Task: estimate the DFT-PBE result for CaPbTi₂O₅S in Amm2, orthorhombic (P = 5 GPa).
Answer: calculated electronic band gap 1.68 eV

Task: estimate the DFT-PBEsol result for In3GaP3As in Pmm2 (+1.2% biaxial strain in the (001) plane).
Answer: volume 24.8 Å³ per atom